According to r²SCAN, the Er$_{3}$Sb$_{2}$Se (103) surface in #71 has a surface energy of 0.58 J/m2.
At the r²SCAN level, the (101) surface of Sr3Nb2O7 in I4/mmm shows a surface energy of 1.10 J/m2.
According to r²SCAN, the α-La$_{2}$W$_{2}$O$_{9}$ (001) surface has a surface energy of 0.62 J/m2.
At the r²SCAN level, the (211) surface of CuAu7 in Fm-3m shows a surface energy of 1.03 J/m2.
According to r²SCAN, the rhombohedral LaOF (0001) surface has a surface energy of 0.42 J/m2.
At the r²SCAN+rVV10 level, the (110) surface of ZnAl2GeN4 in Pmn21 shows a surface energy of 2.25 J/m2.
According to r²SCAN+rVV10, the ZnIn$_{2}$SnO$_{6}$ (0001) surface in #146 (remark: may be polar) has a surface energy of 1.38 J/m2.
At the r²SCAN level, the Rh$_{3}$Sn$_{4}$ (011) surface in #62 shows a surface energy of 0.99 J/m2.